At the r2SCAN level, a neutral Si vacancy (site 6 of 7) in Ge5Si7 in Pm (24-atom cell, Si-rich) shows a defect formation enthalpy ΔH$_{f}$ of 3.02 eV.
According to r2SCAN, a neutral Pd-on-Cu antisite defect (site 6 of 7) in orthorhombic Cu$_{13}$Pd$_{3}$ in Amm2, no. 38 (32-atom host supercell, Pd-rich regime) has a defect formation enthalpy ΔH$_{f}$ of -0.13 eV.
According to SOGGA, the neutral H interstitial in tetragonal Al$_{5}$Mn$_{2}$V in I4/mmm, no. 139 (32-atom simulation cell, with respect to the elemental phases) (remark: doubtful: it includes the strain energy of another functional's geometry) has a defect formation enthalpy ΔH$_{f}$ of 0.17 eV.
According to PBEsol, a neutral Sc-on-K antisite defect (site 1 of 2) in rhombohedral Cl$_{6}$K$_{3}$Sc in R$\bar{3}$, no. 148 (30-atom simulation cell, with respect to the elemental phases) has a defect formation enthalpy ΔH$_{f}$ of 2.24 eV.
According to PET-OMat-S (machine-learned potential), a neutral Nb vacancy defect (site 2 of 2) in orthorhombic Nb$_{2}$S$_{8}$VW in Pmm2, no. 25 (24-atom simulation cell, with respect to the elemental phases) (remark: doubtful: it includes the strain energy of another functional's geometry) has a defect formation enthalpy ΔH$_{f}$ of 4.92 eV.
At the LDA level, a neutral Zn-on-La antisite defect (site 1 of 2) in orthorhombic AlLaZn in Imm2, no. 44 (24-atom simulation cell, with respect to the elemental phases) (remark: doubtful: it includes the strain energy of another functional's geometry) shows a defect formation enthalpy ΔH$_{f}$ of 2.33 eV.
According to PBEsol, a neutral O vacancy defect (next to 1 Ti) in monoclinic barium metatitanate in Pm, no. 6 (30-atom simulation cell, with respect to the elemental phases) (remark: doubtful: the cell, or its vacuum, may be too small for this result) has a defect formation enthalpy ΔH$_{f}$ of 5.21 eV.
At the HSE06 level, a neutral P-on-In antisite defect in tetragonal Ga$_{3}$InP$_{4}$ in P$\bar{4}$m2, no. 115 (32-atom simulation cell, with respect to the elemental phases) shows a defect formation enthalpy ΔH$_{f}$ of 2.81 eV.
According to r2SCAN, a neutral Sb vacancy (next to 1 Al and 3 In) in In6AlP5Sb2 in R3m (42-atom cell, from the pure elements) (remark: doubtful) has a defect formation enthalpy ΔH$_{f}$ of 1.73 eV.
At the r2SCAN+SOC level, a neutral Zn-on-Bi antisite in Ti6ZnBi in Pm-3 (32-atom cell, from the pure elements) shows a defect formation enthalpy ΔH$_{f}$ of -0.16 eV.
At the r2SCAN+rVV10 level, a neutral N interstitial in Mn2AuC in P63/mmc (32-atom cell, from the pure elements) (remark: doubtful: it includes the strain energy of another functional's geometry) shows a defect formation enthalpy ΔH$_{f}$ of 2.10 eV.
According to PBEsol, a neutral Se vacancy defect (next to 3 Mg and 1 Mn) in orthorhombic BaMg$_{2}$MnSe$_{4}$ in Cmcm, no. 63 (32-atom simulation cell, with respect to the elemental phases) (remark: doubtful: it relaxed to a cell whose proportions differ from the given one's by over 8%) has a defect formation enthalpy ΔH$_{f}$ of 3.25 eV.
At the r2SCAN level, a neutral As vacancy defect (site 4 of 4) in orthorhombic As$_{4}$In$_{7}$N$_{2}$P in Imm2, no. 44 (28-atom simulation cell, with respect to the elemental phases) shows a defect formation enthalpy ΔH$_{f}$ of 2.12 eV.
At the optB86b-vdW level, the neutral H interstitial in 6R-calcium disilicide in R$\bar{3}$m, no. 166 (24-atom host supercell, Si-rich regime) (remark: doubtful: it includes the strain energy of another functional's geometry) shows a defect formation enthalpy ΔH$_{f}$ of 0.30 eV.
At the SOGGA level, a neutral S-on-Te antisite (next to 2 Ge and 1 Sn) in Sn2Ge2STe3 in Pm (32-atom cell, from the pure elements) (remark: doubtful: it includes the strain energy of another functional's geometry) shows a defect formation enthalpy ΔH$_{f}$ of -0.10 eV.
At the r2SCAN level, a neutral Al vacancy defect (site 2 of 2) in rhombohedral Al$_{2}$FeLaO$_{6}$ in R3, no. 146 (40-atom simulation cell, with respect to the elemental phases) (remark: not the ground state; doubtful) shows a defect formation enthalpy ΔH$_{f}$ of 10.19 eV.
According to LAK, a neutral P-on-Mg antisite defect in cubic AgMgP in F$\bar{4}$3m, no. 216 (24-atom simulation cell, with respect to the elemental phases) (remark: doubtful: it includes the strain energy of another functional's geometry) has a defect formation enthalpy ΔH$_{f}$ of 4.07 eV.
According to LDA, a neutral Sn vacancy in a sheet of InSnSe3 (30-atom cell, from the pure elements) (remark: doubtful: it includes the strain energy of another functional's geometry) has a defect formation enthalpy ΔH$_{f}$ of 1.53 eV.
According to vdW-DF2, the neutral H interstitial in tetragonal MgO$_{6}$Zn$_{5}$ in P$\bar{4}$m2, no. 115 (48-atom simulation cell, with respect to the elemental phases) (remark: doubtful: it includes the strain energy of another functional's geometry) has a defect formation enthalpy ΔH$_{f}$ of 2.06 eV.
At the r2SCAN-L level, a neutral Mo vacancy defect (site 1 of 3) in trigonal Mo$_{3}$N$_{6}$TiZr$_{2}$ in P312, no. 149 (36-atom simulation cell, with respect to the elemental phases) (remark: doubtful: it includes the strain energy of another functional's geometry) shows a defect formation enthalpy ΔH$_{f}$ of 1.19 eV.
At the optB88-vdW level, a neutral Ta-on-Mo antisite defect (site 2 of 3) in orthorhombic Mo$_{3}$Nb$_{2}$Ta in Pmma, no. 51 (24-atom simulation cell, with respect to the elemental phases) (remark: doubtful: it includes the strain energy of another functional's geometry) shows a defect formation enthalpy ΔH$_{f}$ of 0.07 eV.
According to HSE06, a neutral Ir-on-Ta antisite defect (next to 10 Ir and 2 Ta) in orthorhombic Ir$_{5}$Ta$_{3}$ in Cmmm, no. 65 (32-atom host supercell, Ir-rich regime) (remark: doubtful: it includes the strain energy of another functional's geometry) has a defect formation enthalpy ΔH$_{f}$ of -0.79 eV.
At the rMS-RPBEl level, a neutral Au vacancy defect (9-fold site) in monoclinic Au$_{4}$Ca$_{3}$Ge$_{2}$ in C2/m, no. 12 (36-atom simulation cell, with respect to the elemental phases) (remark: doubtful: it includes the strain energy of another functional's geometry) shows a defect formation enthalpy ΔH$_{f}$ of 1.47 eV.
According to LDA, a neutral C vacancy defect in rhombohedral C$_{2}$K$_{2}$MgO$_{6}$ in R$\bar{3}$m, no. 166 (44-atom simulation cell, with respect to the elemental phases) (remark: doubtful: it includes the strain energy of another functional's geometry) has a defect formation enthalpy ΔH$_{f}$ of 10.50 eV.
According to MACE-MPA-0 (machine-learned potential), the neutral Al self-interstitial in cubic AlCuGe in F$\bar{4}$3m, no. 216 (24-atom simulation cell, with respect to the elemental phases) has a defect formation enthalpy ΔH$_{f}$ of 1.86 eV.
According to LDA, a neutral In vacancy defect (site 5 of 7) in triclinic As$_{2}$In$_{7}$P$_{5}$ in P1, no. 1 (28-atom simulation cell, with respect to the elemental phases) (remark: doubtful: it includes the strain energy of another functional's geometry) has a defect formation enthalpy ΔH$_{f}$ of 4.12 eV.
At the r2SCAN level, a neutral Sn vacancy defect in tetragonal Au$_{4}$SnY in P4/mmm, no. 123 (24-atom simulation cell, with respect to the elemental phases) shows a defect formation enthalpy ΔH$_{f}$ of 0.77 eV.
At the GAM level, the neutral H interstitial in trigonal GeS$_{2}$Se$_{4}$Sn$_{2}$ in P3m1, no. 156 (36-atom simulation cell, with respect to the elemental phases) (remark: doubtful: it includes the strain energy of another functional's geometry) shows a defect formation enthalpy ΔH$_{f}$ of -0.08 eV.
At the r2SCAN level, a neutral P-on-In antisite defect (site 1 of 2) in orthorhombic GaIn$_{2}$P$_{3}$ in Pmn2$_{1}$, no. 31 (24-atom simulation cell, with respect to the elemental phases) shows a defect formation enthalpy ΔH$_{f}$ of 2.63 eV.
According to HSE06, a neutral Se vacancy defect (site 1 of 3) in triclinic Cd$_{2}$Hg$_{2}$Se$_{3}$Te in P1, no. 1 (32-atom simulation cell, with respect to the elemental phases) (remark: doubtful: it includes the strain energy of another functional's geometry) has a defect formation enthalpy ΔH$_{f}$ of 2.19 eV.
At the HSE06 level, a neutral Nb-on-Mo antisite defect (next to 6 Nb and 2 Ti) in orthorhombic Mo$_{6}$Nb$_{5}$Ti in Immm, no. 71 (24-atom simulation cell, with respect to the elemental phases) (remark: doubtful: it includes the strain energy of another functional's geometry) shows a defect formation enthalpy ΔH$_{f}$ of 0.28 eV.
According to optB88-vdW, a neutral Ga vacancy defect (site 1 of 2) in orthorhombic AlAs$_{2}$Ga$_{3}$P$_{2}$ in Fmm2, no. 42 (32-atom simulation cell, with respect to the elemental phases) (remark: doubtful: it includes the strain energy of another functional's geometry) has a defect formation enthalpy ΔH$_{f}$ of 3.48 eV.